Computed values

crystal  space group  case  functional  ΔE_f [eV]
rhombohedral Zr₃CN  R3m  neutral V_{C}, 35-atom supercell, elemental reference states  SevenNet-l3i5 (machine-learned potential)  1.77